Relaxed structures from a DFT study of interstitial H in amorphous Al-Sn-Zn oxide (Al:Sn:Zn = 1:2:4)

They can include metastable forms and reference structures, such as a clean host or a free molecule. Learned potentials proposed many of the starting structures, and made any amorphous part.

A periodic cell (Al10HO95Sn20Zn40, charge +1), relaxed in HSE06:
166
Lattice="12.5944 0 0 0 12.5944 0 0 0 12.5944" pbc="T T T"
O 5.522 1.282 0.004
Al 6.723 0.085 0.533
Zn 8.08 7.518 0.476
Sn 9.51 1.915 0.63
Zn 3.639 1.263 0.771
O 11.224 1.044 0.992
O 3.912 3.383 1.207
O 7.887 1.132 1.346
O 9.342 6.255 1.255
Zn 6.194 9.76 1.275
Sn 11.306 7.042 1.353
O 0.303 11.262 1.397
Zn 2.452 7.819 1.477
O 0.511 7.915 1.482
Zn 5.783 2.932 1.614
O 0.79 3.195 1.601
O 9.855 10.849 1.628
Zn 2.271 11.463 1.606
O 6.067 11.55 1.678
O 5.146 8.136 1.835
Zn 11.664 3.987 2.027
O 7.8 8.866 1.957
O 9.735 3.312 2.191
Zn 2.486 4.305 2.184
O 2.543 9.68 2.393
Sn 11.274 12.149 2.376
O 3.123 0.375 2.464
Zn 0.489 9.501 2.614
Al 9.286 9.483 2.645
O 6.681 4.225 2.743
Zn 8.588 5.082 2.707
O 2.6 6.196 2.743
O 5.62 1.383 2.85
O 11.838 5.725 2.84
O 10.584 8.313 2.76
Zn 4.87 12.1 3.046
Zn 6.571 7.688 3.132
Zn 7.447 0.902 3.409
Zn 0.68 2.137 3.389
O 9.694 0.589 3.499
Zn 3.881 1.852 3.627
Zn 0.891 6.524 3.585
O 12.572 0.397 3.698
O 11.75 10.559 3.697
O 2.383 3.051 3.839
O 7.886 6.55 3.788
Zn 3.768 9.346 3.875
O 11.741 3.168 4.054
Sn 9.861 2.578 4.224
Zn 3.771 6.636 4.318
O 0.119 8.117 4.348
H 2.109 11.85 4.305
O 9.342 9.759 4.364
O 5.242 7.986 4.513
O 7.862 2.455 4.591
Sn 6.304 3.874 4.646
Al 11.016 8.899 4.589
O 4.599 10.989 4.567
O 9.561 4.728 4.748
Zn 11.542 5.041 4.789
Zn 9.097 11.556 4.843
O 4.348 4.924 4.985
O 2.755 8.137 5.126
O 1.834 11.349 5.083
O 5.016 2.441 5.164
O 7.386 12.334 5.22
O 1.007 5.176 5.305
Sn 12.4 11.676 5.309
Sn 2.686 3.965 5.607
Sn 8.553 6.382 5.622
O 10.335 7.542 5.754
Zn 5.984 11.31 5.998
O 10.52 11.964 6.011
O 6.985 5.036 6.088
Sn 1.106 8.616 6.056
O 12.064 9.778 6.1
O 10.011 2.137 6.236
Al 5.726 8.187 6.177
O 7.477 8.032 6.275
Zn 3.454 10.906 6.283
Zn 8.067 1.227 6.4
O 2.773 2.097 6.525
O 0.135 0.525 6.679
O 11.463 5.201 6.867
O 5.21 9.695 6.967
Sn 4.732 1.865 7.059
O 4.551 12.446 7.127
Al 0.67 5.412 7.182
O 0.4 7.204 7.314
O 2.131 9.864 7.269
O 6.653 1.986 7.367
Zn 10.438 3.665 7.373
O 2.345 4.844 7.356
O 5.046 7.099 7.415
Sn 10.848 0.63 7.505
Zn 5.595 5.238 7.554
Zn 1.711 0.821 7.655
O 9.019 6.377 7.726
Sn 10.974 7.18 7.693
Zn 8.185 8.512 7.99
O 4.649 3.582 8.074
O 8.95 0.723 8.21
O 11.427 2.241 8.651
O 10.022 8.751 8.665
Zn 7.271 3.044 8.793
Zn 2.95 3.846 8.924
O 9.21 3.81 8.881
O 0.37 4.646 8.906
Sn 4.767 8.421 8.899
O 11.372 11.911 8.891
Zn 4.798 11.882 9.028
O 6.856 4.979 9.098
Al 8.561 5.425 9.147
O 2.089 12.032 9.097
O 1.756 2.134 9.208
Sn 1.801 9.953 9.221
O 2.742 7.98 9.257
O 6.763 8.681 9.291
O 12.456 9.351 9.297
Al 0.236 2.954 9.388
Al 10.855 10.301 9.441
O 6.622 11.514 9.405
O 11.098 6.486 9.622
O 3.999 10.172 9.658
O 9.061 10.794 9.857
Sn 8.211 0.075 9.957
O 4.346 1.019 9.964
O 7.112 1.768 10.262
Zn 10.016 2.731 10.273
O 4.864 6.961 10.44
O 2.612 4.686 10.616
Zn 11.379 0.101 10.683
Sn 2.445 0.701 10.655
Sn 12.328 5.385 10.742
O 8.732 6.09 10.732
Zn 9.822 7.706 10.672
Sn 7.232 10.048 10.712
Sn 2.84 6.691 10.849
Zn 6.206 5.32 10.888
Al 5.521 1.937 10.953
O 12.223 3.338 11.011
O 9.72 0.963 11.117
O 5.169 3.638 11.245
O 0.915 6.871 11.199
Zn 0.041 8.651 11.239
O 1.573 9.973 11.228
O 11.307 10.751 11.247
O 0.53 0.605 11.413
O 8.534 8.902 11.737
Zn 3.609 10.168 11.695
O 7.514 11.805 11.831
O 2.635 2.297 11.929
O 9.218 3.358 11.959
O 5.68 9.421 11.956
Al 3.614 3.979 12.054
Zn 0.459 11.288 12.1
Zn 9.497 5.169 12.267
O 3.234 8.248 12.288
O 11.005 8.199 12.25
O 3.05 12.035 12.264
Zn 0.582 2.283 12.525
O 6.652 6.304 12.541
Zn 10.014 10.045 12.461
O 11.509 5.415 12.587
O 3.71 5.768 12.554
Sn 5.046 7.401 12.587

A periodic cell (Al10HO95Sn20Zn40, charge +1), relaxed in r2SCAN:
166
Lattice="12.5944 0 0 0 12.5944 0 0 0 12.5944" pbc="T T T"
O 11.559 5.402 0.015
O 3.645 5.851 0.033
Sn 5.039 7.425 0.006
Zn 8.105 7.494 0.418
Al 6.726 0.092 0.506
Sn 9.508 1.909 0.591
Zn 3.585 1.154 0.731
O 11.219 1.027 0.997
Zn 2.161 8.682 0.962
O 3.934 3.371 1.196
O 9.344 6.23 1.248
O 7.857 1.171 1.339
Zn 6.222 9.757 1.283
Sn 11.314 7.019 1.366
O 0.246 11.207 1.496
Zn 5.773 2.844 1.613
O 0.752 3.109 1.611
O 0.599 7.836 1.613
O 9.754 10.841 1.627
O 6.061 11.549 1.645
H 3.016 6.215 1.934
O 5.104 8.175 1.856
O 7.781 8.797 1.935
Zn 11.657 3.978 2.035
O 9.73 3.322 2.18
Zn 2.43 3.995 2.215
Sn 11.181 12.136 2.375
O 3.089 0.411 2.483
O 2.467 9.835 2.452
Zn 8.536 5.04 2.641
Al 9.239 9.457 2.645
O 6.674 4.162 2.721
O 10.576 8.318 2.748
Zn 0.34 9.474 2.712
O 11.912 5.722 2.845
O 2.687 5.887 2.794
O 5.621 1.321 2.865
Zn 1.763 11.679 2.946
Zn 4.803 12.033 2.975
Zn 6.554 7.635 3.109
Zn 7.438 0.848 3.427
Zn 0.646 2.086 3.442
O 9.685 0.579 3.519
Zn 0.985 6.67 3.476
O 0.081 0.29 3.648
Zn 3.913 1.746 3.73
O 11.567 10.575 3.745
O 7.845 6.468 3.778
Zn 3.756 9.271 3.806
O 2.371 2.924 3.898
O 11.753 3.148 4.053
Sn 9.849 2.595 4.235
O 0.069 8.173 4.323
O 9.232 9.695 4.377
Zn 3.838 6.589 4.508
O 5.253 7.985 4.52
O 4.518 10.966 4.541
O 7.85 2.41 4.615
Sn 6.299 3.831 4.645
Al 10.934 8.876 4.628
O 9.614 4.703 4.756
Zn 11.611 5.064 4.768
O 2.652 8.012 4.942
O 1.608 10.958 4.926
Zn 9.03 11.479 4.921
O 4.38 4.856 4.984
O 5.038 2.38 5.226
O 7.334 12.303 5.243
O 1.052 5.186 5.261
Sn 12.329 11.611 5.358
Sn 2.681 3.937 5.617
Sn 8.573 6.323 5.617
O 10.33 7.49 5.712
Sn 1.125 8.768 5.975
Zn 5.898 11.27 5.995
O 7.017 4.973 6.108
Zn 3.213 11.153 6.08
O 10.453 11.98 6.054
O 10.008 2.163 6.246
Al 5.796 8.177 6.17
O 11.919 9.716 6.164
O 7.53 7.988 6.259
Zn 8.04 1.212 6.408
O 0.125 0.535 6.629
O 2.767 2.089 6.553
O 11.52 5.231 6.846
O 5.322 9.655 7.006
Al 0.726 5.493 7.14
O 4.47 12.427 7.058
Sn 4.72 1.863 7.156
O 0.449 7.274 7.236
O 2.233 9.887 7.247
Zn 10.463 3.716 7.339
O 2.395 4.903 7.339
O 5.066 7.07 7.373
Sn 10.85 0.674 7.532
O 6.647 1.91 7.468
Zn 1.676 0.847 7.631
Zn 5.649 5.235 7.572
O 9.064 6.378 7.734
Sn 11.029 7.231 7.663
Zn 8.207 8.482 7.984
O 4.66 3.633 8.086
O 8.955 0.814 8.237
O 11.484 2.317 8.594
O 10.04 8.78 8.625
Zn 7.378 3.032 8.797
Sn 4.793 8.449 8.836
O 9.275 3.823 8.893
Zn 2.984 3.955 8.938
O 0.43 4.754 8.903
Zn 4.798 11.894 8.941
O 11.393 11.966 8.925
O 2.104 12.09 9.036
O 6.909 4.973 9.104
O 1.772 2.22 9.158
Al 8.616 5.437 9.164
O 2.762 8.011 9.202
O 12.495 9.399 9.216
Sn 1.834 9.995 9.216
Al 0.263 3.055 9.347
O 6.794 8.66 9.293
Al 10.848 10.326 9.383
O 6.591 11.579 9.449
O 11.118 6.541 9.623
O 4.018 10.213 9.617
O 4.395 1.144 9.8
O 9.039 10.82 9.759
Sn 8.24 0.114 9.977
O 7.169 1.823 10.327
Zn 10.13 2.712 10.259
O 4.871 6.963 10.437
Sn 2.488 0.819 10.544
O 2.602 4.744 10.645
Zn 9.865 7.728 10.68
Sn 7.272 10.067 10.68
Sn 12.381 5.47 10.754
O 8.755 6.113 10.757
Sn 2.829 6.759 10.818
Zn 11.481 12.538 10.841
Al 5.538 1.994 10.924
Zn 6.23 5.352 10.87
O 12.253 3.383 10.984
O 9.814 0.943 11.122
O 0.91 7.024 11.217
Zn 12.546 8.885 11.221
O 11.272 10.612 11.188
O 5.168 3.693 11.252
O 1.577 10.044 11.272
O 0.601 0.618 11.448
Zn 3.815 10.327 11.614
O 8.567 8.9 11.711
O 7.59 11.813 11.845
O 2.655 2.352 11.904
O 9.262 3.363 11.912
O 5.721 9.472 11.952
Al 3.621 4.026 12.086
O 3.318 8.392 12.133
O 3.108 12.13 12.068
Zn 9.543 5.158 12.254
O 11.029 8.19 12.309
Zn 1.11 11.531 12.439
O 5.491 1.257 12.549
Zn 0.591 2.311 12.482
Zn 10.026 10.049 12.487
O 6.64 6.305 12.555

A periodic cell (Al10HO95Sn20Zn40, charge +1), relaxed in HSE06:
166
Lattice="12.5944 0 0 0 12.5944 0 0 0 12.5944" pbc="T T T"
O 3.663 5.86 0.02
Zn 8.112 7.495 0.424
Al 6.729 0.089 0.507
Sn 9.504 1.899 0.609
Zn 3.592 1.144 0.718
O 11.193 1.007 1.006
Zn 2.192 8.646 1.009
O 3.926 3.383 1.186
O 9.353 6.223 1.244
O 7.864 1.157 1.339
Sn 11.312 7.014 1.348
Zn 6.248 9.756 1.262
O 0.253 11.217 1.505
Zn 5.76 2.86 1.625
O 0.74 3.107 1.612
O 0.592 7.823 1.608
O 9.777 10.834 1.63
O 6.065 11.544 1.64
O 5.127 8.173 1.834
H 3.032 6.203 1.95
O 7.8 8.803 1.939
Zn 11.647 3.965 2.058
O 9.724 3.302 2.194
Zn 2.423 3.992 2.214
Sn 11.187 12.132 2.382
O 3.09 0.406 2.478
O 2.455 9.818 2.48
Al 9.263 9.452 2.644
O 6.666 4.168 2.746
Zn 8.545 5.047 2.662
O 10.601 8.319 2.734
Zn 0.322 9.465 2.704
O 11.895 5.72 2.83
O 2.681 5.889 2.8
O 5.613 1.322 2.858
Zn 1.759 11.678 2.953
Zn 4.797 12.028 2.957
Zn 6.56 7.653 3.118
Zn 7.426 0.854 3.435
Zn 0.634 2.087 3.446
O 9.696 0.579 3.526
Zn 0.961 6.667 3.453
O 0.067 0.292 3.654
Zn 3.904 1.75 3.721
O 11.571 10.581 3.749
O 7.859 6.488 3.783
O 2.363 2.927 3.905
Zn 3.734 9.281 3.854
O 11.735 3.143 4.059
Sn 9.842 2.583 4.24
O 0.074 8.17 4.332
O 9.249 9.686 4.372
Zn 3.829 6.588 4.531
O 5.249 7.979 4.528
O 4.513 10.979 4.544
O 7.852 2.416 4.613
Al 10.944 8.877 4.634
Sn 6.301 3.827 4.654
O 9.599 4.702 4.759
Zn 11.597 5.057 4.77
O 1.606 10.984 4.935
Zn 9.05 11.476 4.912
O 4.361 4.844 4.996
O 2.654 8.019 4.991
O 5.046 2.379 5.211
O 7.35 12.295 5.242
O 1.04 5.175 5.264
Sn 12.332 11.612 5.358
Sn 2.667 3.939 5.616
Sn 8.57 6.329 5.614
O 10.326 7.489 5.719
Sn 1.113 8.759 5.989
Zn 5.894 11.277 5.987
O 7.007 4.988 6.088
Zn 3.212 11.149 6.091
O 10.464 11.977 6.058
O 10.008 2.152 6.245
Al 5.795 8.175 6.177
O 11.927 9.72 6.152
O 7.527 7.982 6.264
Zn 8.04 1.201 6.415
O 2.774 2.104 6.55
O 0.118 0.523 6.638
O 11.511 5.226 6.851
O 5.322 9.654 7.004
Sn 4.727 1.876 7.131
Al 0.713 5.49 7.135
O 4.476 12.449 7.062
O 0.427 7.27 7.233
O 2.211 9.888 7.249
Zn 10.46 3.702 7.348
O 2.377 4.898 7.331
O 6.646 1.934 7.447
O 5.069 7.08 7.388
Sn 10.847 0.667 7.532
Zn 1.668 0.865 7.633
Zn 5.652 5.236 7.571
O 9.062 6.366 7.726
Sn 11.016 7.214 7.659
Zn 8.207 8.493 7.984
O 4.653 3.628 8.071
O 8.958 0.801 8.243
O 11.483 2.307 8.598
O 10.048 8.771 8.624
Zn 7.37 3.026 8.807
Sn 4.795 8.461 8.835
O 9.271 3.818 8.901
Zn 2.974 3.949 8.924
O 0.428 4.751 8.901
Zn 4.813 11.911 8.948
O 11.38 11.964 8.922
O 2.099 12.096 9.041
O 6.911 4.972 9.104
O 1.763 2.22 9.163
Al 8.616 5.43 9.16
O 2.776 8.027 9.215
O 12.506 9.415 9.214
Sn 1.837 10.007 9.213
Al 0.256 3.057 9.348
O 6.787 8.682 9.287
Al 10.854 10.324 9.385
O 6.605 11.578 9.454
O 11.124 6.539 9.609
O 4.021 10.221 9.602
O 4.386 1.137 9.823
O 9.039 10.815 9.767
Sn 8.245 0.104 9.981
O 7.161 1.803 10.322
Zn 10.118 2.704 10.268
O 4.871 6.984 10.436
Sn 2.482 0.818 10.544
O 2.635 4.76 10.633
Sn 12.381 5.482 10.736
O 8.769 6.106 10.746
Zn 9.864 7.728 10.672
Sn 7.273 10.069 10.68
Sn 2.842 6.766 10.817
Zn 11.476 12.539 10.833
Al 5.536 1.983 10.931
Zn 6.222 5.355 10.866
O 12.26 3.407 10.978
O 9.802 0.936 11.123
O 0.925 7.012 11.196
Zn 12.558 8.882 11.206
O 11.279 10.612 11.185
O 5.182 3.684 11.256
O 1.589 10.051 11.256
O 0.601 0.627 11.443
Zn 3.795 10.32 11.596
O 8.562 8.903 11.708
O 7.585 11.808 11.843
O 2.658 2.356 11.894
O 9.283 3.347 11.939
O 5.723 9.472 11.939
Al 3.633 4.032 12.074
O 3.316 8.387 12.145
O 3.098 12.136 12.059
Zn 9.553 5.153 12.245
O 11.033 8.188 12.3
Zn 1.1 11.533 12.43
Zn 0.617 2.34 12.461
O 6.641 6.325 12.536
Zn 10.028 10.044 12.479
O 5.497 1.253 12.553
O 11.56 5.427 12.578
Sn 5.046 7.437 12.587

A periodic cell (Al10HO95Sn20Zn40, charge +1), relaxed in r2SCAN:
166
Lattice="12.5944 0 0 0 12.5944 0 0 0 12.5944" pbc="T T T"
O 11.581 5.432 0.048
O 3.573 5.859 0.015
Sn 5.02 7.55 0
Zn 8.086 7.46 0.438
Al 6.667 0.121 0.534
Sn 9.51 1.831 0.639
Zn 3.669 1.241 0.756
O 11.231 0.912 0.969
O 3.881 3.443 1.145
Zn 2.342 6.862 1.18
O 9.351 6.226 1.28
O 7.867 1.096 1.385
Sn 11.327 7.046 1.42
Zn 1.44 9.498 1.395
Zn 6.215 9.819 1.354
O 0.376 11.173 1.432
O 0.75 3.129 1.616
O 0.701 7.782 1.584
O 9.775 10.807 1.614
Zn 5.663 3.291 1.778
O 6.014 11.619 1.752
O 5.133 8.168 1.899
O 7.767 8.819 1.884
Zn 11.645 3.965 2.052
O 9.75 3.264 2.185
Zn 2.431 4.048 2.264
O 2.935 10.186 2.361
Sn 11.243 12.029 2.364
O 3.001 0.477 2.464
Al 9.213 9.443 2.633
O 5.537 1.596 2.665
Zn 4.382 11.688 2.724
Zn 8.618 5.131 2.793
O 10.544 8.304 2.783
O 6.685 4.428 2.895
O 11.89 5.709 2.88
O 2.618 5.904 2.852
Zn 1.694 11.678 3.043
Zn 6.557 7.608 3.115
Zn 7.133 0.841 3.412
Zn 0.655 2.081 3.438
O 9.808 0.517 3.531
H 0.308 8.525 3.459
O 0.127 0.262 3.631
Zn 3.925 1.683 3.713
Zn 0.977 6.38 3.768
O 8.013 6.704 3.799
Zn 3.801 9.219 3.837
O 11.556 10.572 3.776
O 2.377 2.917 3.913
O 11.731 3.11 4.071
Sn 9.828 2.504 4.195
Zn 3.83 6.531 4.347
O 0.036 8.093 4.285
O 9.183 9.743 4.354
O 7.822 2.366 4.544
O 5.234 7.915 4.548
Al 10.881 8.938 4.589
O 4.495 10.972 4.562
Sn 6.299 3.788 4.75
O 9.526 4.695 4.709
Zn 11.497 4.986 4.803
Zn 9.062 11.585 4.78
O 2.604 7.997 4.893
O 4.382 4.83 5.029
O 1.577 10.893 4.98
O 5.03 2.299 5.229
O 7.31 12.329 5.174
O 0.978 5.087 5.303
Sn 12.279 11.597 5.36
Sn 2.692 3.903 5.642
Sn 8.565 6.386 5.657
O 10.328 7.534 5.71
Zn 5.896 11.276 5.939
Sn 1.166 8.831 5.981
O 7.017 5.032 6.126
O 11.928 9.668 6.147
Zn 3.236 11.164 6.093
O 10.406 11.925 6.105
O 9.965 2.155 6.237
Al 5.764 8.161 6.196
O 7.499 8.023 6.318
Zn 8.015 1.179 6.391
O 0.083 0.533 6.614
O 2.772 2.07 6.579
O 11.46 5.244 6.847
O 5.29 9.662 7.007
Al 0.674 5.481 7.147
O 4.517 12.424 7.08
Sn 4.727 1.856 7.202
O 0.438 7.277 7.167
Zn 10.433 3.704 7.347
O 2.349 4.907 7.333
O 2.272 9.905 7.278
O 6.675 2.09 7.353
O 5.036 7.087 7.423
Sn 10.805 0.668 7.534
Zn 1.627 0.871 7.618
Zn 5.646 5.262 7.596
Sn 11.025 7.302 7.652
O 9.069 6.419 7.764
Zn 8.187 8.556 8.02
O 4.636 3.666 8.055
O 8.905 0.803 8.235
O 11.451 2.315 8.593
O 10.029 8.84 8.598
Zn 7.406 3.067 8.784
Sn 4.772 8.515 8.834
O 9.28 3.854 8.922
Zn 2.965 3.974 8.914
O 0.372 4.775 8.901
O 11.373 11.977 8.933
Zn 4.771 11.889 8.969
O 2.094 12.13 9.021
O 1.741 2.263 9.137
O 6.909 5.017 9.132
Al 8.621 5.47 9.194
O 2.728 8.061 9.189
O 12.49 9.416 9.216
Sn 1.814 10.049 9.227
Al 0.221 3.071 9.348
O 6.764 8.702 9.328
Al 10.826 10.343 9.392
O 6.56 11.599 9.491
O 11.124 6.627 9.628
O 4.386 1.219 9.696
O 3.985 10.236 9.687
O 9.012 10.828 9.796
Sn 8.216 0.119 9.999
O 7.16 1.849 10.286
Zn 10.099 2.723 10.297
Sn 2.497 0.879 10.511
O 4.838 7.05 10.469
O 2.605 4.807 10.595
Zn 9.862 7.722 10.736
Sn 7.237 10.09 10.732
Sn 12.339 5.499 10.756
O 8.794 6.082 10.813
Sn 2.807 6.828 10.779
Zn 11.452 12.55 10.849
Al 5.53 2.012 10.886
Zn 6.206 5.381 10.885
O 12.222 3.421 10.985
O 9.785 0.936 11.124
O 5.149 3.713 11.24
Zn 12.544 8.905 11.234
O 11.263 10.617 11.19
O 0.896 7.025 11.25
O 1.554 10.101 11.28
O 0.57 0.716 11.372
O 8.541 8.878 11.712
Zn 3.648 10.28 11.721
O 2.638 2.404 11.865
O 7.566 11.802 11.897
O 9.282 3.319 11.978
Al 3.575 4.038 12.025
O 5.654 9.519 12.014
O 3.075 12.197 12.04
Zn 9.559 5.109 12.33
O 3.163 8.335 12.343
O 5.436 1.154 12.412
O 11.043 8.208 12.354
Zn 1.111 11.703 12.366
Zn 0.601 2.365 12.474
Zn 9.997 10.047 12.472
O 6.566 6.339 12.556

A periodic cell (Al10HO95Sn20Zn40, charge +1), relaxed in HSE06:
166
Lattice="12.5944 0 0 0 12.5944 0 0 0 12.5944" pbc="T T T"
O 11.58 5.458 0.017
O 3.587 5.861 0.003
Zn 8.093 7.464 0.443
Al 6.668 0.111 0.537
Zn 3.662 1.235 0.745
Sn 9.505 1.823 0.652
O 11.204 0.9 0.988
O 3.879 3.445 1.137
Zn 2.366 6.899 1.168
O 9.359 6.221 1.277
Zn 6.237 9.81 1.323
O 7.872 1.08 1.382
Sn 11.326 7.042 1.407
O 0.37 11.203 1.439
Zn 1.366 9.518 1.489
O 0.742 3.131 1.618
O 0.692 7.777 1.587
O 9.797 10.802 1.617
Zn 5.673 3.251 1.748
O 5.999 11.603 1.732
O 5.154 8.164 1.866
O 7.787 8.823 1.894
Zn 11.635 3.952 2.074
O 9.744 3.243 2.2
Zn 2.436 4.055 2.259
O 2.909 10.18 2.393
Sn 11.238 12.034 2.378
O 3.009 0.477 2.466
Al 9.237 9.442 2.633
O 5.542 1.582 2.676
Zn 4.377 11.673 2.717
Zn 8.611 5.131 2.794
O 2.608 5.921 2.838
O 10.56 8.299 2.778
O 6.679 4.401 2.882
O 11.877 5.708 2.865
Zn 6.556 7.639 3.124
Zn 1.693 11.705 3.065
Zn 7.141 0.852 3.43
Zn 0.648 2.089 3.439
O 9.808 0.518 3.543
H 0.278 8.506 3.47
O 0.112 0.267 3.644
Zn 3.925 1.7 3.705
Zn 0.961 6.372 3.748
O 7.983 6.683 3.81
O 11.557 10.577 3.779
O 2.374 2.928 3.917
Zn 3.77 9.243 3.889
O 11.714 3.108 4.077
Sn 9.823 2.496 4.202
Zn 3.814 6.54 4.347
O 0.029 8.08 4.301
O 9.194 9.734 4.351
O 7.826 2.383 4.554
O 5.221 7.927 4.551
Al 10.882 8.934 4.596
O 4.483 10.991 4.575
Sn 6.299 3.801 4.731
O 9.518 4.7 4.719
Zn 11.485 4.984 4.805
Zn 9.069 11.573 4.794
O 2.591 8.008 4.927
O 4.366 4.832 5.02
O 1.565 10.906 4.998
O 5.045 2.321 5.221
O 7.322 12.328 5.184
O 0.975 5.09 5.299
Sn 12.276 11.595 5.364
Sn 2.686 3.913 5.636
Sn 8.557 6.384 5.654
O 10.315 7.53 5.719
Zn 5.887 11.291 5.94
Sn 1.15 8.828 5.998
O 7.007 5.031 6.108
O 11.926 9.669 6.135
Zn 3.229 11.161 6.111
O 10.415 11.926 6.111
O 9.969 2.144 6.236
Al 5.758 8.16 6.199
O 7.492 8.01 6.318
Zn 8.019 1.183 6.403
O 0.078 0.518 6.624
O 2.777 2.089 6.571
O 11.459 5.237 6.851
O 5.291 9.66 7.008
Al 0.668 5.483 7.141
O 4.511 12.447 7.086
Sn 4.73 1.869 7.171
O 0.416 7.276 7.167
O 2.337 4.904 7.32
O 2.252 9.901 7.284
O 6.665 2.057 7.377
Zn 10.434 3.691 7.356
O 5.038 7.095 7.432
Sn 10.808 0.663 7.537
Zn 1.622 0.888 7.62
Zn 5.649 5.265 7.59
Sn 11.01 7.281 7.649
O 9.067 6.402 7.755
O 4.633 3.66 8.037
Zn 8.188 8.567 8.012
O 8.919 0.798 8.248
O 11.457 2.309 8.595
O 10.039 8.828 8.597
Zn 7.391 3.056 8.798
Sn 4.778 8.524 8.832
O 9.275 3.842 8.926
Zn 2.958 3.965 8.897
O 0.378 4.776 8.898
O 11.364 11.975 8.931
Zn 4.788 11.911 8.979
O 2.088 12.135 9.029
O 1.735 2.262 9.14
O 6.912 5.009 9.127
Al 8.621 5.458 9.186
O 2.748 8.074 9.201
O 12.506 9.433 9.215
Sn 1.824 10.059 9.228
Al 0.22 3.076 9.348
O 6.762 8.722 9.318
Al 10.836 10.339 9.392
O 6.579 11.597 9.491
O 11.136 6.626 9.615
O 4.377 1.211 9.729
O 3.991 10.243 9.67
O 9.016 10.825 9.801
Sn 8.222 0.111 10.002
O 7.157 1.831 10.295
Zn 10.088 2.713 10.304
Sn 2.491 0.878 10.513
O 4.847 7.056 10.459
O 2.644 4.816 10.578
Sn 12.344 5.51 10.739
Zn 9.864 7.721 10.728
Sn 7.245 10.09 10.726
O 8.809 6.074 10.796
Sn 2.827 6.826 10.772
Zn 11.451 12.549 10.841
Al 5.53 1.999 10.898
Zn 6.201 5.378 10.877
O 12.233 3.445 10.978
O 9.777 0.929 11.13
O 5.165 3.703 11.247
O 0.918 7.01 11.229
Zn 12.559 8.899 11.217
O 11.271 10.614 11.185
O 1.569 10.1 11.269
O 0.572 0.721 11.375
O 8.541 8.882 11.708
Zn 3.645 10.271 11.703
O 2.639 2.41 11.855
O 7.558 11.796 11.893
O 9.307 3.307 12.002
Al 3.589 4.042 12.017
O 5.666 9.511 11.991
O 3.071 12.203 12.033
Zn 9.57 5.11 12.318
O 11.051 8.206 12.348
O 3.182 8.318 12.325
O 5.446 1.165 12.433
Zn 1.113 11.696 12.358
Zn 0.622 2.393 12.457
O 6.576 6.352 12.535
Zn 10.006 10.042 12.466
Sn 5.034 7.55 12.573
